DFT results

hybrid DFT (HSE06) gives ordered Sn₀.₁₂₅Ge₀.₇₅Si₀.₁₂₅ (Amm2) a calculated bandgap energy of 0.25 eV.

hybrid DFT (HSE06) predicts that Hg₂Os₂LaC (P4/mmm) has a c33 of 212.6 GPa, a c44 of 78.25 GPa, an isotropic Poisson ratio (VRH) of 0.285, a polycrystalline longitudinal elastic wave velocity vl of 4.495 km s⁻¹, a vt (polycrystal) of 2.466 km s⁻¹ and a Debye temperature from elastic constants of 311.8 K.

DFT-PBEsol gives CsUAuS3 (Cmcm) a density of states N(E) averaged over approximately EF ± 0.4 eV of 0.963 states/eV per atom and a spin polarization near EF of 98.30 %.

r²SCAN+rVV10 gives alpha-NiMoO4 (C2/m) (+1.6% biaxial strain in the (001) plane) (remark: doubtful) a conduction-band effective mass of 1.86 m_e.